At the N12 level, C$_{6}$H$_{7}$N$_{3}$O$_{3}$ in No. 14 (+1.6% biaxial strain in the (001) plane) (remark: doubtful) shows a mean electron effective mass of 5.75 electron masses. At the r2SCAN+D3(BJ) level, C$_{16}$H$_{10}$HgN$_{4}$O$_{2}$ in No. 2 (at 4.5 GPa) shows a mean electron effective mass of 0.61 electron masses. At the r2SCAN meta-GGA level, BaCaBiBr in No. 166 shows a mean electron effective mass of 0.67 electron masses. At the rVV10 level, C$_{11}$H$_{15}$CuCl$_{2}$N$_{2}$O$_{2}$ in No. 1 (at 1 GPa) (remark: doubtful: the cell isn't fully relaxed) shows a mean electron effective mass of 5.46 electron masses. At the HSE06+D3(BJ) level, alpha-nitrogen (N) (+1.5% shear strain between [001] and [110]) shows a mean electron effective mass of 1.55 electron masses. At the r2SCAN+D3(BJ) level, CHF3 in P63 (at 3 GPa) shows a mean electron effective mass of 2.57 electron masses. According to rVV10, Li$_{2}$ReI$_{6}$ in No. 162 (remark: not the ground state; doubtful) has a mean electron effective mass of 0.87 electron masses. At the vdW-DF2 level, C$_{28}$H$_{30}$O$_{2}$S$_{2}$ in No. 2 shows a mean electron effective mass of 1.87 electron masses. According to r2SCAN+D3(BJ)-ATM, C$_{4}$H$_{8}$N$_{2}$O$_{2}$Se in No. 2 (at 4.5 GPa) has a mean electron effective mass of 3.51 electron masses. At the r2SCAN meta-GGA level, MgZn6Se5Te2 in R3m (-0.8% biaxial strain in the (0001) plane) shows a mean electron effective mass of 0.13 electron masses. According to LAK, CdInGaGeN$_{4}$ in No. 82 (-1% uniaxial strain along [100]) has a mean electron effective mass of 0.14 electron masses. At the DFT (PBEsol) level, MgSb$_{2}$O$_{6}$ in No. 12 shows a mean electron effective mass of 0.27 electron masses.